We ran HSE06 on a (100)-oriented surface of tetragonal Ga1 Pd2 Y2 (space group P4/mbm) (d$_{slab}$ = 11.2 Å) (remark: doubtful: it includes the strain energy of another functional's geometry) and found that its γ$_{surf}$ is 1.33 J/m².

We ran PBEsol on a (0001)-oriented surface of rhombohedral N1 O1 Zr3 (space group R-3) (d$_{slab}$ = 10.4 Å) and found that its vacuum work function is 4.14 eV.

We ran PBEsol on a (010) thin film of Ag1 Ca6 Pt5 (~7 Å slab cut parallel to {110} of the cubic parent structure, with Sr occupying the outermost Ca sites) and found that its mean nearest-neighbour distance is 2.930 angstrom, its z$_{max}$ − z$_{min}$ of the atomic positions is 5.472 angstrom and its nearest-neighbor distance between a substituted site and the rest of the film is 3.012 angstrom.

We ran r2SCAN+rVV10 on trigonal germanium telluride (space group P3m1) and found that its near-Fermi-level density of states (DOS, window half-width ≈ 0.2 eV) is 0.113 states/eV per atom.